Computed values

With r2SCAN+rVV10, we obtain for the reaction Hf* + 4 F* + 4 Si(CH3)3(OCH3)(g) → Hf vacancy + Hf(OCH3)4(g) + 4 SiF(CH3)3(g) at a top Hf atom (originally bonded to 5 F and 1 O) on amorphous HfO2 with 6.7 F per nm² (1.19 nm² cell) (remark: this method missed its lab check on which materials etch; one patch of a glass that a learned potential made; the surface is metastable, as it has a lower form) a ΔE_rxn per atom removed (overall reaction) of 4.01 eV.
Calculations on the reaction Zr* + 4 F* + SiH4(g) → Zr vacancy + ZrHF3(g) + SiH3F(g) at a top Zr atom (originally bonded to 6 F) on β-ZrF₄(100) surface (1.54 nm² cell) with rev-vdW-DF2//r2SCAN+rVV10 (remark: r2SCAN+rVV10 missed its lab check on which materials etch) yield a ΔE_rxn per atom removed (overall reaction) of 3.67 eV.
With HSE06-D3(BJ)//r2SCAN+rVV10, we obtain for the etch reaction ScF3(s) + 3 HCl(g) → ScCl3(g) + 3 HF(g) of ScF₃ bulk in Pm-3m (remark: only r2SCAN+rVV10 has a lab check's verdict) a ΔE_rxn per atom removed (overall reaction) of 3.92 eV.
Calculations on the reaction Ni* + 2 Cl* + NMe3(g) → Ni vacancy + NiCl2(NMe3)(g) at a top Ni atom (originally bonded to 5 Cl) on (101̄4) facet of NiCl₂ (1.44 nm² cell) with r2SCAN+rVV10 (remark: not checked against measurements) yield a ΔE_rxn per atom removed (overall reaction) of 1.94 eV.
With ωB97M-V//r2SCAN+rVV10, we obtain for the reaction Zr* + 4 F* + 4 HBr(g) → Zr vacancy + ZrBr4(g) + 4 HF(g) at a top Zr atom (originally bonded to 6 F) on β-ZrF₄(100) surface (1.54 nm² cell) (remark: r2SCAN+rVV10 missed its lab check on which materials etch) a ΔE_rxn per atom removed (overall reaction) of 4.34 eV.
Calculations on the reaction Ga* + 3 F* + Hhfac(g) → Ga vacancy + GaF2(hfac)(g) + HF(g) at a top Ga atom (originally bonded to 5 F) on five-coordinate site of GaF₃(011̄2) (2.01 nm² cell) with r2SCAN+rVV10 (remark: this method missed its lab check on which materials etch) yield a ΔE_rxn per atom removed (overall reaction) of 3.90 eV.
Calculations on the reaction Hf* + 4 F* + 4 HI(g) → Hf vacancy + HfI4(g) + 4 HF(g) at a top Hf atom (originally bonded to 6 F) on amorphous HfF₄ model (1.39 nm² cell) with RPBE//r2SCAN+rVV10 (remark: r2SCAN+rVV10 missed its lab check on which materials etch; one site of one small amorphous model) yield a ΔE_rxn per atom removed (overall reaction) of 2.19 eV.
Calculations on the reaction Al* + 3 F* + 2 Ga(NMe2)3(g) → Al vacancy + AlF(NMe2)2(g) + 2 GaF(NMe2)2(g) at a top Al atom (originally bonded to 3 O and 3 F) on fluorinated α-Al2O3(0001), with 15.3 F per nm² (1.37 nm² cell) with r2SCAN+rVV10 (remark: this method missed its lab check on which materials etch) yield a ΔE_rxn per atom removed (overall reaction) of 5.40 eV.
With ωB97M-V//r2SCAN+rVV10, we obtain for the reaction Al* + 3 F* + 2 SiBr4(g) → AlFBr2(g) + 2 SiFBr3(g) at the added Al atom (originally bonded to 5 F) on α-AlF₃(011̄2) with one extra AlF₃ formula unit (1.92 nm² cell) (remark: r2SCAN+rVV10 missed its lab check on which materials etch) a ΔE_rxn per atom removed (overall reaction) of 2.68 eV.
With RPBE//r2SCAN+rVV10, we obtain for the reaction In* + 3 F* + Hhfac(g) → In vacancy + InF2(hfac)(g) + HF(g) at a top In atom (originally bonded to 6 F) on (011̄2) facet of InF₃ (1.17 nm² cell) (remark: r2SCAN+rVV10 missed its lab check on which materials etch) a ΔE_rxn per atom removed (overall reaction) of 2.85 eV.
With ωB97M-V//r2SCAN+rVV10, we obtain for the reaction Ga* + 3 F* + NH3(g) → Ga vacancy + GaF3(NH3)(g) at a top Ga atom (originally bonded to 3 F and 2 O) on F-terminated β-Ga₂O₃(010) (11.6 F/nm²) (1.37 nm² cell) (remark: not checked against measurements; the surface is metastable, as it has a lower form) a ΔE_rxn per atom removed (overall reaction) of 3.24 eV.
Calculations on the etch reaction ZnF2(s) + C2H6(g) → ZnF(C2H5)(g) + HF(g) of ZnF₂ bulk in P42/mnm with r2SCAN+rVV10 yield a ΔE_rxn per atom removed (overall reaction) of 3.57 eV.